Simulation summary

According to r²SCAN+D3(BJ), 3R-tantalum(IV) sulfide [R3m] (-3% axial strain in the [0001] direction) has a lattice parameter a of 3.323 angstrom, a c lattice constant of 17.76 angstrom, a mass per unit volume of 7.189 g/cm^3, an average distance from each atom to its closest neighbor of 2.463 angstrom, a shortest Ta–neighbor distance in the first coordination shell of 2.462 angstrom and a longest Ta–X distance (X = first-shell neighbor) of 2.465 angstrom. In the lab, unstrained TaS2 (3R, R3m) shows a = 3.32, c = 17.9 Å. In the lab, unstrained TaS2 (phase not stated) shows a density of 6.86 g/cm³.

According to rVV10, HfZr2SeS5 [Cm] has a Γ-point frequency of the computational cell's topmost phonon branch of 306.2 cm^-1 and a mixing energy relative to HfZr2Se6 and HfZr2S6 in the P-31m structure of 1.335 meV/atom.

According to PET-OMAD-S (machine-learned potential), HfZr2TiO8 [Cmmm] has an atomic volume of 12.0 Å³ per atom.

At the r2SCAN level, Ga5N3PAs [Imm2] shows an atomic volume of 14.8 Å³ per atom.

According to PBEsol, MgHf3C [Pm-3m] has a K0 of 139 GPa.

According to r2SCAN, BAl4Sb5 [Cm] (remark: doubtful) has an orientationally averaged electronic relative permittivity εr,∞ of 11.37 and a directionally averaged long-wavelength refractive index of 3.372.

At the r2SCAN level, LaZrB4 [P6/mmm] shows an atomic volume of 12.0 Å³ per atom.

At the PET-OMat-S (machine-learned potential) level, Ge5SSe3Te [R3m] shows a min. optical phonon freq. at Γ (imag. as negative) of 34.51 cm^-1.

At the HISS level, VCuAl2 [P4/mmm] shows a calculated band gap Eg of 0.00 eV.

At the PBEsol level, GeSi2 [P3m1] shows a min. optical phonon freq. at Γ (imag. as negative) of 50.33 cm^-1.

According to r2SCAN, TiNbAu [P4/nmm] (+1.6% axial strain in the [100] direction) has an atomic volume of 17.3 Å³ per atom.

At the PBEsol level, RbY2TlSe4 [P-6m2] shows a min. optical phonon freq. at Γ (imag. as negative) of 37.99 cm^-1, an orientationally averaged electronic relative permittivity εr,∞ of 6.871, a lattice thermal conductivity (κxx + κyy + κzz)/3 at room temperature of 1.545 W/m-K, a lattice contribution to the thermal conductivity normal to the c axis at room temperature of 1.929 W/m-K, a lattice thermal conductivity κL along c at room temperature of 0.776 W/m-K and an isotropic average of the lattice thermal conductivity tensor at room temperature in the absence of isotopic disorder of 1.553 W/m-K.

At the HSE06 level, VNbMoP3 [R3] (-1.6% (0001) biaxial strain) (remark: without LO-TO splitting) shows a top zone-centre optical mode of 432 cm^-1.

According to PBEsol, CdHg2Zn2Se5 [R3m] has a formation enthalpy of -0.44 eV per atom.

According to BEEF-vdW, Ti2GaP [Cmcm] has a formation enthalpy of -0.75 eV per atom.

According to PBEsol, HfNiGe [P63mc] (remark: doubtful) has an intrinsic resistivity at 300 K of 40.2 uOhm cm.

According to r²SCAN+rVV10, Ni4GeSi [P4/mmm] has an atomic volume of 12.5 Å³ per atom.

At the rVV10 level, NaSnI3 [Cmc21] shows an average electron effective mass of 0.44 m_0.

According to r2SCAN, K2CaMgF6 [Fm-3m] has an average electron effective mass of 0.54 m_0.

At the BEEF-vdW level, CaCu5-type SrPt5 shows a DOS near EF (about ±0.2 eV) of 0.665 states/eV per atom.

At the PET-OMAD-S (machine-learned potential) level, Cu2ZrS3 [C2/m] shows a min. optical phonon freq. at Γ (imag. as negative) of 18.88 cm^-1.

According to PET-MAD-S 1.6 (machine-learned potential), PtSn4 [Ccce] has a formation enthalpy of -0.22 eV per atom.

At the M06 level, NaHf2N3 [P-3m1] (-0.5% (0001) biaxial strain) shows a calculated direct gap Eg,dir of 4.537 eV.

According to PET-OMat-S (machine-learned potential), Mg4ZnO5 [I4/mmm] (at 6 GPa) has a lattice thermal conductivity (κxx + κyy + κzz)/3 at room temperature of 20.65 W/m-K, a lattice contribution to the thermal conductivity normal to the c axis at room temperature of 23.50 W/m-K and an isotropic average of the lattice thermal conductivity tensor at room temperature in the absence of isotopic disorder of 21.68 W/m-K.

According to PBEsol, rhombohedral perovskite BiAlO3 (shear strain of +4.5% between the [1-100] and [11-20] directions) (remark: without LO-TO splitting) has a top zone-centre optical mode of 720 cm^-1.

At the DD-RSH-CAM level, Zn2SbBr [P-4m2] shows a calculated direct gap Eg,dir of 1.873 eV.

At the mTASK level, BaAgBiTe3 [P21/m] (in the unit cell of BaAgBiSe3) shows a calculated band gap Eg of 1.60 eV.

At the rigid-ion Morse (force field) level, BaSr3Sn4O12 [P4/mmm] (remark: without LO-TO splitting) shows a top zone-centre optical mode of 738 cm^-1.

At the HSE06 level, K2CaSnS4 [P2/m] (remark: without LO-TO splitting) shows a top zone-centre optical mode of 290 cm^-1.

At the PBEsol level, Na2PdSe2 [Cmc21] shows a formation enthalpy of -0.80 eV per atom.

According to r2SCAN, Rb5AuO2Te [P4/mmm] has an average electron effective mass of 0.94 m_0.

According to PBEsol, Sr2MnWO6 [I4/m] (remark: not the ground state) has a total magnetic moment per atom of 0.44 μB per atom.